| Crystal | Symmetry | Method | Result |
|---|---|---|---|
| BCsO2 | R-3c, rhombohedral | diffusion Monte Carlo on cohesion (with LDA's fixed nodes, against r2SCAN) | cohesive energy correction ΔE_coh from diffusion quantum Monte Carlo -0.04 eV atom⁻¹ |
| BPSi2 | P-4m2, tetragonal | r²SCAN | modulus of elasticity in shear 104 GPa; modulus of elasticity 244 GPa |